## Ni5GaAl2 in Cmmm
DFT-r2SCAN results
imaginary part of the interband dielectric function at 3 eV: 8.8
imaginary part of the interband dielectric function at 5 eV: 11

## tetragonal BaCuAgAs2 in I-4m2
DFT-r2SCAN results
imaginary part of the interband dielectric function at 3 eV: 8.1
imaginary part of the interband dielectric function at 5 eV: 7.3

## orthorhombic ScMg6Zn6 in Immm
DFT-r2SCAN results
imaginary part of the interband dielectric function at 0.5 eV: 98
imaginary part of the interband dielectric function at 0.75 eV: 76
imaginary part of the interband dielectric function at 1 eV: 52
imaginary part of the interband dielectric function at 1.25 eV: 51
imaginary part of the interband dielectric function at 1.5 eV: 48
imaginary part of the interband dielectric function at 2 eV: 31

## Sc3Ni2 in P-3m1
DFT-r2SCAN results
imaginary part of the interband dielectric function at 0.5 eV: 56
imaginary part of the interband dielectric function at 0.75 eV: 32
imaginary part of the interband dielectric function at 1 eV: 24
imaginary part of the interband dielectric function at 1.25 eV: 28
imaginary part of the interband dielectric function at 1.5 eV: 17
imaginary part of the interband dielectric function at 2 eV: 14

## cubic ScCoRuGe in F-43m
DFT-r2SCAN results
imaginary part of the interband dielectric function at 0.5 eV: 24
imaginary part of the interband dielectric function at 0.75 eV: 18
imaginary part of the interband dielectric function at 1 eV: 29
imaginary part of the interband dielectric function at 1.25 eV: 30
imaginary part of the interband dielectric function at 1.5 eV: 30
imaginary part of the interband dielectric function at 2 eV: 19

## tetragonal Cr5Si3 in I4/mcm
DFT-r2SCAN results
imaginary part of the interband dielectric function at 0.5 eV: 37
imaginary part of the interband dielectric function at 0.75 eV: 39
imaginary part of the interband dielectric function at 1 eV: 38
imaginary part of the interband dielectric function at 1.25 eV: 33
imaginary part of the interband dielectric function at 1.5 eV: 32
imaginary part of the interband dielectric function at 2 eV: 24

## hexagonal Y4C2BiS in P-6m2
DFT-r2SCAN results
imaginary part of the interband dielectric function at 3 eV: 6.5
imaginary part of the interband dielectric function at 5 eV: 8.0

## monoclinic CuBSe2 in C2/m
DFT-r2SCAN results
imaginary part of the interband dielectric function at 3 eV: 2.3
imaginary part of the interband dielectric function at 5 eV: 6.2

## tetragonal Mg3Ni2Ag in P4/mmm
DFT-r2SCAN results
imaginary part of the interband dielectric function at 3 eV: 11
imaginary part of the interband dielectric function at 5 eV: 3.5

## cubic ScPdZnGa in F-43m
DFT-r2SCAN results
imaginary part of the interband dielectric function at 0.5 eV: 39
imaginary part of the interband dielectric function at 0.75 eV: 21
imaginary part of the interband dielectric function at 1 eV: 15
imaginary part of the interband dielectric function at 1.25 eV: 13
imaginary part of the interband dielectric function at 1.5 eV: 15
imaginary part of the interband dielectric function at 2 eV: 19

## cubic CsPdHg3 in Pm-3m
DFT-r2SCAN results
imaginary part of the interband dielectric function at 0.5 eV: 35
imaginary part of the interband dielectric function at 0.75 eV: 17
imaginary part of the interband dielectric function at 1 eV: 9.2
imaginary part of the interband dielectric function at 1.25 eV: 5.2
imaginary part of the interband dielectric function at 1.5 eV: 5.1
imaginary part of the interband dielectric function at 2 eV: 5.4

## rhombohedral Sc4NiPt2Zn in R-3m
DFT-r2SCAN results
imaginary part of the interband dielectric function at 0.5 eV: 71
imaginary part of the interband dielectric function at 0.75 eV: 34
imaginary part of the interband dielectric function at 1 eV: 18
imaginary part of the interband dielectric function at 1.25 eV: 10
imaginary part of the interband dielectric function at 1.5 eV: 7.6
imaginary part of the interband dielectric function at 2 eV: 6.7